DFT results

[optB88-vdW//rev-vdW-DF2] reaction Al(CH3)3* → Al(CH3)2* + CH3* on Al-terminated RuAl(100) precovered with 1.2 (EtCp) per nm², 1.61 nm² cell (remark: the same calculation in rev-vdW-DF2 missed its lab check on clean surfaces' barriers; the barrier may be too high, as the path starts above the reactants' lowest state; the saddle has no imaginary mode on a rigid slab; the layer rearranges into a higher form than its reference, and a lower one may exist; the search may have missed a lower arrangement of the layer; the clean surface's cell may differ in width): ΔETS relative to the clean surface (gas-phase reference for both) = -0.46 eV
[r²SCAN on HSE06 geometries] low quartz (O2Si), Hf-Zr pair (Hf_{Si}–Zr_{Si}), charge +1, spin 1/2, about C1 symmetry, nucleus: Zr with 6 O at 1.90 to 2.82 Å, part of the defect, 2.19 Å from the atom with the most spin (remark: the isotropic part is numerically unsure by about 3 MHz; the isotropic part lacks core polarization; in a test radical the isotropic part was over 25% off the all-electron value): isotropic ⁹¹Zr HFCC = 17.5 MHz
[r²SCAN with half a core hole] amorphous Ga-Zn oxide (Ga:Zn = 1:2), O atom (neighbours Ga at 1.89 Å (which has 4 O), Ga at 1.90 Å (4 O), Zn at 1.97 Å (4 O)), defect-free, quenched sample 5, 1 eV broadening, energy scale calibrated to ZnO's measured peak (remark: not checked against measurements; a learned potential made the glass): O K-edge absorption cross section at the 1st of 3 peaks = 1.28 Mb, peak absorption cross section at the oxygen K edge (2nd peak out of 3) = 0.79 Mb, O K-edge XANES peak cross-section (peak 3 of 3) = 0.64 Mb
[r2SCAN] amorphous In-Ga oxide (In:Ga = 2:1), In atom (bonded to 6 O; to 5 O without the defect; 2.56 Å from the defect) at interstitial H (charge -1; as a hydroxyl; nearest metals In at 2.5 Å, In at 2.6 Å, In at 2.7 Å, Ga at 2.8 Å and Ga at 3.1 Å) (remark: such values missed their lab check, which had only other elements; a learned potential made the glass; metals trap two of the electrons, and in HSE06 such forms are almost never as stable as charge +1; includes a lasting rearrangement of the glass; the sign means little, as η is near 1): ¹¹⁵In quadrupole coupling C_Q (eQV_zz/h) = -306 MHz, ηQ = 0.95